Compound; Space group; System; Method; Remark; Result
fcc Hf; -; (110) facet, 9.4 Å slab; rSCAN; -; density of states within about 0.2 eV of the Fermi level 1.117 states/eV per atom
tetragonal BaFe2As2; I4/mmm; (101) surface, 7.6 Å film; DFT-PBEsol; doubtful; density of states within about 0.2 eV of the Fermi level 1.079 states/eV per atom
hexagonal YSc; P6̄m2; (112̄0) facet, 3.4 Å slab; DFT-PBE; -; density of states within about 0.2 eV of the Fermi level 2.999 states/eV per atom
orthorhombic LaTe₃; Cmcm; -; PBE+D3(BJ); -; density of states within about 0.2 eV of the Fermi level 0.245 states/eV per atom
orthorhombic LaTiSi₂; Pmn2₁; -; DFT-PBE; -; density of states within about 0.2 eV of the Fermi level 0.708 states/eV per atom
Zr₂CS MAX phase; P6₃/mmc; (112̄0) facet, 3.4 Å slab; DFT-PBE; -; density of states within about 0.2 eV of the Fermi level 0.623 states/eV per atom
tetragonal Ag₂Cu₂Al; I4mm; (110) facet, 4.2 Å slab; DFT-PBEsol; -; density of states within about 0.2 eV of the Fermi level 0.475 states/eV per atom
tetragonal CuSe; P4/nmm; ultrathin sheet, 4L; DFT (LDA); -; density of states within about 0.2 eV of the Fermi level 0.666 states/eV per atom
orthorhombic Ti₂ZnSn; Pmmm; (110) facet, 11.8 Å slab; DFT-r2SCAN; -; density of states within about 0.2 eV of the Fermi level 0.975 states/eV per atom
orthorhombic TiNiSi₂; Pmn2₁; (100) facet, 3.8 Å slab; r2SCAN+rVV10; -; density of states within about 0.2 eV of the Fermi level 0.577 states/eV per atom
monoclinic Pd₂Ni₅; C2/m; (100) facet, 8.3 Å slab; DFT (LDA); -; "density of states within about 0.2 eV of the Fermi level 1.804 states/eV per atom; spin polarisation near the Fermi level -72.65 %; largest spin moment on one atom 0.739 μB"
MoWN2; P-6m2; -; DFT-PBEsol; -; "density of states within about 0.2 eV of the Fermi level 0.515 states/eV per atom; mean Fermi velocity 6.373 10⁵ m/s"
MgRh; -; (110)-oriented film, approximately 11 Å thick, with Ni on the outermost Rh sites; WC; doubtful; density of states within about 0.2 eV of the Fermi level 0.569 states/eV per atom
hexagonal ordered Ta₀.₅Nb₀.₅N; P6̄m2; (112̄0) facet, 4.4 Å slab; DFT (LDA); -; density of states within about 0.2 eV of the Fermi level 0.926 states/eV per atom
tetragonal CuO; P4₂/mmc; (101) facet, 10.3 Å slab; DFT (LDA); -; density of states within about 0.2 eV of the Fermi level 0.563 states/eV per atom
NbC; F-43m; (110) surface, 5.1 Å film; DFT-PBEsol; -; density of states within about 0.2 eV of the Fermi level 0.580 states/eV per atom